First-principles data

crystal; symmetry; method; result
AuAg2Sn; P-6m2; DFT-PBEsol; "crystallographic density D_x 11.73 g/cm3; ⟨d_NN⟩ 2.873 Å; a-axis lattice constant 3.067 Å; c 9.236 Å; average of the 12 shortest interatomic distances from the Sn site 3.027 Å"
WRuSi; F-43m; DFT-PBEsol; frequency of the lowest Γ-point optical mode (negative values denote imaginary frequencies) 213.1 cm⁻¹